{"compound": "RaMoF₆", "space_group": "R-3m, no. 166", "system": "S atom occupying a F lattice site, sublattice concentration 1/18", "method": "DFT-PBEsol", "total magnetization of the cell [μ_B]": 5, "largest local spin magnetic moment μ_spin [μ_B]": 1.203}
{"compound": "NbSe2ICl", "space_group": "P-1", "system": "neutral Cl vacancy, 30-atom cell", "method": "rVV10", "total magnetization of the cell [μ_B]": 1, "largest local spin magnetic moment μ_spin [μ_B]": 0.541}
{"compound": "ZnO", "space_group": "F-43m", "system": "Hf substituting for Zn, 1 in 16", "method": "DFT-r2SCAN", "remark": "doubtful: the moment doesn't fit the electron count, so bands are partly filled on this k-mesh", "total magnetization of the cell [μ_B]": 0.577, "largest local spin magnetic moment μ_spin [μ_B]": 0.014}
{"compound": "MgI₂ (magnesium iodide)", "space_group": "P3m1, no. 156", "system": "Te atom occupying an I lattice site (site 3 of 6), sublattice concentration 1/24", "method": "DFT (LDA)", "remark": "doubtful: the moment doesn't fit the electron count, so bands are partly filled on this k-mesh", "total magnetization of the cell [μ_B]": 0.801, "largest local spin magnetic moment μ_spin [μ_B]": 0.275}
{"compound": "Heusler Co₂MnGa", "method": "DFT-PBEsol", "total magnetization of the cell [μ_B]": 32.61, "largest local spin magnetic moment μ_spin [μ_B]": 2.643, "measured": "ordered moment = 3 μB (L21, for Mn)"}
{"compound": "Mn₆ZnGeN₂", "space_group": "P4/mmm, no. 123", "system": "neutral Zn-on-Ge antisite, supercell of 40 atoms", "method": "DFT-HSE06", "total magnetization of the cell [μ_B]": 88.22, "largest local spin magnetic moment μ_spin [μ_B]": 3.564}
{"compound": "Ag₂SO₃ (silver sulfite)", "space_group": "P2₁/c, no. 14", "system": "Ga atom occupying a S lattice site, sublattice concentration 1/8", "method": "r²SCAN+rVV10", "total magnetization of the cell [μ_B]": 0.992, "largest local spin magnetic moment μ_spin [μ_B]": 0.244}
{"compound": "Y₂FePt₃Ge₄", "space_group": "P-4m2, no. 115", "system": "neutral Y-on-Pt antisite (4-fold site), supercell of 30 atoms", "method": "GAM", "remark": "doubtful", "total magnetization of the cell [μ_B]": 6.803}
{"compound": "H2CuFe2As2O10", "space_group": "P-1", "system": "neutral O vacancy (next to 1 As and 1 Fe), 34-atom cell", "method": "DFT-PBEsol", "remark": "not the ground state; doubtful", "total magnetization of the cell [μ_B]": 18, "largest local spin magnetic moment μ_spin [μ_B]": 3.816}
{"compound": "BiSbSeTe₂", "system": "Ge atom occupying a Sb lattice site in a sheet, sublattice concentration 1/7", "method": "WC", "remark": "doubtful", "total magnetization of the cell [μ_B]": 0.471, "largest local spin magnetic moment μ_spin [μ_B]": 0.031}
{"compound": "ZnN₆", "space_group": "P1, no. 1", "system": "neutral Zn vacancy, supercell of 28 atoms", "method": "DFT-PBEsol", "remark": "doubtful: it relaxed to a cell whose proportions differ from the given one's by over 8%", "total magnetization of the cell [μ_B]": 2, "largest local spin magnetic moment μ_spin [μ_B]": 0.144}
{"compound": "SrHOBr", "space_group": "P63mc", "system": "N substituting for O, 1 in 8", "method": "PBE0", "total magnetization of the cell [μ_B]": 1}
{"compound": "MgLa2GeO6", "space_group": "R-3", "system": "Li substituting for Ge, 1 in 4", "method": "DFT-r2SCAN", "total magnetization of the cell [μ_B]": 3, "largest local spin magnetic moment μ_spin [μ_B]": 0.375}
{"compound": "Co₃Se₄O₁₀Cl₂", "space_group": "C2/m, no. 12", "system": "Fe atom occupying a Co lattice site (site 2 of 2), sublattice concentration 1/6", "method": "DFT-PBEsol", "total magnetization of the cell [μ_B]": 19, "largest local spin magnetic moment μ_spin [μ_B]": 3.599}
{"compound": "CaTaNO2", "space_group": "I4/mcm", "system": "W substituting for Ta, 1 in 8", "method": "r²SCAN+rVV10", "remark": "doubtful: the moment doesn't fit the electron count, so bands are partly filled on this k-mesh", "total magnetization of the cell [μ_B]": 0.510, "largest local spin magnetic moment μ_spin [μ_B]": 0.237}
{"compound": "CoBiAsO5", "space_group": "P-1", "system": "neutral Li interstitial, 32-atom cell", "method": "r²SCAN+rVV10", "total magnetization of the cell [μ_B]": 11, "largest local spin magnetic moment μ_spin [μ_B]": 2.616}